- hcp Zn in P63/mmc: DFT (PBEsol) compression modulus 86 GPa; vs experiment: bulk modulus = 59.8 GPa (300 K)
- tetragonal Zn4PbS5 in I-4m2: DFT (PBE) conduction-band effective mass 0.72 mₑ
- orthorhombic ordered SnS1.5Se0.5 in Ima2: DFT (PBE) mean atomic volume 25.2 Å³/atom
- EuSrHfSnO6 in F-43m: DFT (PBE) mean atomic volume 14.0 Å³/atom
- monoclinic ZrCu in Cm, ε = +2.4% along [100], all other strain components zero: EAM (force field) (remark: doubtful: it relaxed to a cell whose proportions differ from the given one's by over 8%) energy relative to the unstrained structure 6.087 meV/atom, uniaxial stress σ (positive in tension) 4.334 GPa
- orthorhombic Ga3Fe2LiO8 in Pmna: PBE+U total magnetic moment per atom 0.00 μ_B/atom; vs experiment: Li0.5FeGa1.5O4 (alloy): saturation moment per atom = 0.2 μB (78 K, quenched from 900 °C)
- monoclinic SnSi3C2Ge2 in Cm, under uniaxial strain of -1% in the [100] direction: DFT (PBE) calculated electronic band gap 0.00 eV
- monoclinic CeBrCl2 in Pm: PET-OMat-S (machine-learned potential) (remark: without LO-TO splitting) maximum zone-center phonon frequency (no LO-TO splitting) 213 cm⁻¹
- MnFeNi2 in Pmmm, +3.6% shear strain between [010] and [001]: MEAM (force field) (remark: not the ground state) energy relative to the unstrained structure 3.671 meV/atom, shear stress τ 2.816 GPa
- O3-type CrNaS2: B3LYP total magnetic moment per atom 0.75 μ_B/atom
- Nb4W3Mo in Pm: DFT (r2SCAN) a-axis lattice constant 2.798 Å, lattice parameter b 9.090 Å, unit-cell edge length c 5.349 Å, crystallographic density D_x 12.63 g/cc, mean NN distance 2.763 Å, conventional unit-cell parameter β 100.1 deg
- monoclinic Cd2Sb2O7 in C2/m: hybrid DFT (HSE06) calculated E_g^dir 3.029 eV
- rhombohedral ordered Ga0.8Al0.2P in R3m: DFT (PBE) orientationally averaged effective hole mass (harmonic average) 0.225 mₑ
- monoclinic ordered W0.5Mo0.5O3 in P21, ε_biax = -3% in the (001) plane: DFT (PBEsol) mean atomic volume 13.5 Å³/atom
- trigonal NbSiC2 in P3m1: PET-OMAD-S (machine-learned potential) formation energy per atom 0.04 eV/atom
- trigonal Si3Ge2Sn in P3m1, ε_biax = +2.4% in the (0001) plane: PET-OMat-S (machine-learned potential) energy relative to the unstrained structure 11.96 meV/atom, average in-plane stress (tensile positive) 3.170 GPa